With DFT-r2SCAN, we obtain for Cu2HgGeTe2SSe in Cm (-2.4% uniaxial strain along [001]) a longest Ge–X distance (X = first-shell neighbor) of 2.594 Å and an average Poisson strain of 0.748 %.

Calculations on ordered Sn0.375Ge0.625 in Cm (biaxial ε_∥ = +2%, (001) plane) with DFT-r2SCAN yield a longest Ge–X distance (X = first-shell neighbor) of 2.743 Å and a strain perpendicular to the (001) plane of -1.278 %.

Calculations on ordered WSi0.75Ge1.25 in Imm2 (at 15 gigapascals) with DFT-r2SCAN yield a longest Ge–X distance (X = first-shell neighbor) of 2.684 Å and a ΔV/V of -6.157 %.

Calculations on ordered BaSn0.5Ge0.5 in Amm2 (biaxial ε_∥ = +1.5%, (001) plane) with DFT-r2SCAN yield a longest Ge–X distance (X = first-shell neighbor) of 2.846 Å and a strain perpendicular to the (001) plane of -0.998 %.

With DFT-r2SCAN, we obtain for ordered Sn0.125Ge0.625Si0.25 in Cmm2 (biaxial ε_∥ = +4.5%, (001) plane) a longest Ge–X distance (X = first-shell neighbor) of 2.626 Å and a strain perpendicular to the (001) plane of -3.356 %.

With r2SCAN+D3(BJ), we obtain for BiGeSeTe2 in C2 (biaxial ε_∥ = -1%, (001) plane) a longest Ge–X distance (X = first-shell neighbor) of 2.583 Å and a strain perpendicular to the (001) plane of 0.866 %.

Calculations on AuGeAs2 in C2/m (+1.5% biaxial strain in the (010) plane) with DFT-PBEsol yield a longest Ge–X distance (X = first-shell neighbor) of 2.818 Å and a strain perpendicular to the (010) plane of -1.513 %.

Calculations on GeO3Zn in Amm2 ([010] axis strained uniaxially by +2.4%) with DFT-r2SCAN yield a longest Ge–X distance (X = first-shell neighbor) of 1.808 Å and an average Poisson strain of -0.860 %.

With DFT-r2SCAN, we obtain for ordered Ge0.25Si0.75 in Pmmn (biaxial ε_∥ = -1.5%, (001) plane) a longest Ge–X distance (X = first-shell neighbor) of 2.389 Å and a strain perpendicular to the (001) plane of 1.087 %.

Calculations on CaGeO5Zr in C2/c (biaxial ε_∥ = -0.8%, (001) plane) with DFT-r2SCAN yield a longest Ge–X distance (X = first-shell neighbor) of 1.754 Å and a strain perpendicular to the (001) plane of 0.620 %.

With r2SCAN+D3(BJ), we obtain for GePbS6Se2Zr2 in Cm (at 6 gigapascals) a longest Ge–X distance (X = first-shell neighbor) of 2.479 Å and a ΔV/V of -13.33 %.

Calculations on Ba2CuGe6Ni in Amm2 (at 4 gigapascals) with DFT-r2SCAN yield a longest Ge–X distance (X = first-shell neighbor) of 2.703 Å and a ΔV/V of -4.958 %.

With DFT-r2SCAN, we obtain for ordered Sn2.5Ge0.5Si2C in Cm (biaxial ε_∥ = +2%, (001) plane) a longest Ge–X distance (X = first-shell neighbor) of 2.199 Å and a strain perpendicular to the (001) plane of -0.785 %.

Calculations on CGeSi2 in Pmm2 ([010] axis strained uniaxially by -2.25%) with DFT-PBEsol yield a longest Ge–X distance (X = first-shell neighbor) of 2.315 Å.

Calculations on BaCu2GeSe4 in I222 (biaxial ε_∥ = -1.5%, (001) plane) with DFT-r2SCAN yield a longest Ge–X distance (X = first-shell neighbor) of 2.372 Å and a strain perpendicular to the (001) plane of 1.404 %.

With DFT-r2SCAN, we obtain for ordered Si0.5Ge0.5 in Fmmm (at 2 gigapascals) a longest Ge–X distance (X = first-shell neighbor) of 2.408 Å and a ΔV/V of -2.419 %.

With r2SCAN+rVV10, we obtain for SnGe3O4 in P1 (+2.25% biaxial strain in the (001) plane) a longest Ge–X distance (X = first-shell neighbor) of 1.959 Å and a strain perpendicular to the (001) plane of -1.476 %.

Calculations on GeNa2PbSe4 in Cm (biaxial ε_∥ = +0.75%, (010) plane) with DFT-HSE06 yield a longest Ge–X distance (X = first-shell neighbor) of 2.402 Å.

Calculations on AsCdGeSb in Cc (biaxial ε_∥ = -1%, (100) plane) with DFT-PBEsol yield a longest Ge–X distance (X = first-shell neighbor) of 2.646 Å and a strain perpendicular to the (100) plane of 0.716 %.

Calculations on Cu2GeS2Se in Imm2 (biaxial ε_∥ = +1%, (001) plane) with DFT-r2SCAN yield a longest Ge–X distance (X = first-shell neighbor) of 2.470 Å and a strain perpendicular to the (001) plane of -1.193 %.

With DFT-r2SCAN, we obtain for orthorhombic ZnGeN2 in Pna21 (+1.5% biaxial strain in the (001) plane) a longest Ge–X distance (X = first-shell neighbor) of 1.881 Å and a strain perpendicular to the (001) plane of -0.727 %.

Calculations on β-GeO8P2Sr ([010] axis strained uniaxially by -0.5%) with DFT-r2SCAN yield a longest Ge–X distance (X = first-shell neighbor) of 1.889 Å and an average Poisson strain of 0.189 %.

With DFT-r2SCAN, we obtain for HfZrTi2Ta4Ge4 in Amm2 (at 4 GPa) a longest Ge–X distance (X = first-shell neighbor) of 2.775 Å and a ΔV/V of -2.367 %.

Calculations on Ag2GeS3 in Cc (biaxial ε_∥ = -1%, (010) plane) with DFT-HSE06 yield a longest Ge–X distance (X = first-shell neighbor) of 2.322 Å and a strain perpendicular to the (010) plane of 0.836 %.

Calculations on C54 Ge2Ti in Fddd (biaxial ε_∥ = -1%, (001) plane) with DFT-r2SCAN yield a longest Ge–X distance (X = first-shell neighbor) of 2.880 Å and a strain perpendicular to the (001) plane of 0.473 %.

Calculations on Ge3PbSi3Sn in Pm (biaxial ε_∥ = +0.8%, (001) plane) with DFT-PBEsol yield a longest Ge–X distance (X = first-shell neighbor) of 2.672 Å and a strain perpendicular to the (001) plane of -0.549 %.

With DFT-r2SCAN, we obtain for C49 Ge2Hf ([001] axis strained uniaxially by +1%) a longest Ge–X distance (X = first-shell neighbor) of 2.871 Å and an average Poisson strain of -0.286 %.

With DFT-r2SCAN, we obtain for GeO7Sc2Si in Cm (biaxial ε_∥ = -2.25%, (001) plane) a longest Ge–X distance (X = first-shell neighbor) of 1.748 Å and a strain perpendicular to the (001) plane of 2.266 %.

Calculations on CoGe2 in Cmce (biaxial ε_∥ = +0.75%, (001) plane) with DFT-r2SCAN yield a longest Ge–X distance (X = first-shell neighbor) of 3.002 Å and a strain perpendicular to the (001) plane of -0.498 %.

Calculations on SiGeO4 in P1 (at 4 GPa) with DFT-HSE06 yield a longest Ge–X distance (X = first-shell neighbor) of 1.738 Å and a ΔV/V of -11.30 %.

Calculations on GeTe2 in Pbcn with DFT-r2SCAN yield a longest Ge–X distance (X = first-shell neighbor) of 3.185 Å.

Calculations on Ge2S3Se in Pm (+1% biaxial strain in the (100) plane) with r2SCAN+rVV10 yield a longest Ge–X distance (X = first-shell neighbor) of 2.532 Å and a strain perpendicular to the (100) plane of -0.719 %.